Calculated properties

[r2SCAN] Ti4MnSe8 in R-3m: net magnetization = 0.49 μ_B/atom
[LDA] tetragonal CoMn4Ta5 in P4/mmm: net magnetization = 0.12 μ_B/atom
[HISS] orthorhombic Ag6Ti2HfMg3 in Cmmm, -1% uniaxial strain along [100]: net magnetization = 0.27 μ_B/atom
[PBEsol] tetragonal IrRhMnHf in P-42m, on the lattice of HfMnRhFe: net magnetization = 1.14 μ_B/atom